According to r2SCAN+rVV10, BiO2 (C2/c, monoclinic) has a formation energy per atom of -1.18 eV atom⁻¹.
According to r2SCAN, Ir2O3 (P-1) has a formation energy per atom of -0.74 eV atom⁻¹.
According to r2SCAN, CoNiGaAs (Pmn21, orthorhombic) has a formation energy per atom of -0.24 eV atom⁻¹.
According to r2SCAN, Ba3Mn3O7 (C2/c, monoclinic) has a formation energy per atom of -2.48 eV atom⁻¹.
At the r2SCAN level, CoSnSi2 (P21/m, monoclinic) shows a formation energy per atom of -0.23 eV atom⁻¹.
According to HSE06, Rb2SnO3 (Cmcm, orthorhombic) has a formation energy per atom of -1.57 eV atom⁻¹.
According to r2SCAN+rVV10, ScSbF6 (Pnma, orthorhombic) has a formation energy per atom of -3.38 eV atom⁻¹.
According to r2SCAN, RuCu3Si3 (P21/m, monoclinic) has a formation energy per atom of -0.19 eV atom⁻¹.
At the r2SCAN level, LaCmAu2 (Pmmn, orthorhombic) shows a formation energy per atom of -0.85 eV atom⁻¹.
At the r2SCAN+rVV10 level, Ir2Sb3O8 (Cc) (no spin) shows a formation energy per atom of -1.17 eV atom⁻¹.
According to MS2, YCu2 (Imma, orthorhombic) has a formation energy per atom of -0.24 eV atom⁻¹.
At the r2SCAN level, ordered Cs0.25Rb0.5Na0.25Ge0.5Si0.5 (Pnma, orthorhombic) shows a formation energy per atom of -0.20 eV atom⁻¹.